First-principles data

When the (112̄0) face of KLuF₄ (potassium lutetium tetrafluoride) in R3̄m (7.7 Å thick film) is calculated with optB88-vdW, the ionization energy is 7.43 eV.
When a 2D form of In₅GaTe₅Se is calculated with LAK, the calculated bandgap is 1.73 eV.